DFT results

Formula & Space group & Theory & Atomic volume [A^3/atom] \\
\hline
Mg2Au3Zn3 & Amm2 & DFT-PBEsol & 16.4 \\
elpasolite K2NaInF6 & - & DFT-HSE06 & 16.0 \\